DFT results

With r2SCAN, we obtain for Sc3Ti4Ta3O20 (space group Cmmm) a magnetic moment of 0.00 μB per atom.

Calculations on monoclinic barium pernitride (space group C2/c) with r2SCAN+D3 yield a difference between the highest and the lowest plasma frequency of 2.61 eV.